Q: What does rVV10 give for YPt5 in Cm?
A: The average DOS within approximately ±0.4 eV of the Fermi level is 0.840 states/eV per atom.

Q: What does rVV10 give for VHf3S4Te4 in P3m1?
A: The average DOS within approximately ±0.4 eV of the Fermi level is 0.417 states/eV per atom, the spin polarization near the Fermi level is 35.41 % and the largest single-site spin moment (m_max) is 1.384 Bohr magnetons.

Task: estimate the BLYP result for Ti2Co5NiAl4 in I4/mmm.
Answer: average DOS within approximately ±0.4 eV of the Fermi level 0.675 states/eV per atom

Q: What does r2SCAN meta-GGA give for PtPd2Cu9 in I4/mmm (I4/mmm atomic arrangement with 67% mixed pairs)?
A: The average DOS within approximately ±0.4 eV of the Fermi level is 0.356 states/eV per atom and the total-energy difference E − E(ordered P4/mmm) is -3.255 meV per atom.